Simulation summary

According to evGW0@r²SCAN, CsCuCdSe2 [Cmme] has a computed electronic band gap of 3.06 eV.
According to HSE06, the (010) surface of BeZn3SeTe3 [Cm] (6.2 Å film) has a computed electronic band gap of 2.74 eV.
At the mBJ level, monoclinic Al8C2S7O [Cm, no. 8] shows a computed electronic band gap of 3.23 eV.
According to optPBE-vdW, Nb3MoRu [Cmcm] has a computed electronic band gap of 0.00 eV.